When Zr₃RhO [Cmcm] is calculated with r2SCAN meta-GGA, the shear modulus is 76 GPa and the Young's modulus is 197 GPa.
We ran r2SCAN+rVV10 on kesterite AgCuZnSnSe₄ and found that its density is 5.74 g/cm³, its energy above competing phases is 21 meV/atom and its cohesive energy is 3.33 eV/atom.